First-principles data

MACE-MPA-0 (machine-learned potential) gives V₄Ni₂P₃(0 1 0) surface [Amm2] (film 15.7 angstroms in thickness) a γ_surf of 1.89 J/m^2.
r2SCAN+rVV10 gives rhombohedral barium bismuthate(11-20) surface [R-3] (film 9.3 angstroms in thickness) a γ_surf of 0.81 J/m^2.